Computed values

According to PBE, SrCaZrTiO6 in P4/n (uniaxial strain ∥ [110]: +2.4%, transverse dimensions constant) has a strain energy per atom of 5.622 meV per atom and an applied uniaxial stress (σ > 0 for tension) of 6.019 GPa.

At the PBEsol level, TaAs (tantalum arsenide) in P63/mmc shows a V/N of 17.0 Å³ per atom.